First-principles data

Formula  Symmetry  System  Method  Result
Si4GeC2Sn  Pm, no. 6  -  PBEsol  N(E) within ~0.4 eV of EF 0.196 states/eV per atom
ScVSi2  Pmn21  (100) surface, 5.4 Å film  PET-MAD-S 1.6+D3(BJ) (machine-learned potential)  surface energy per unit area 2.07 J/m²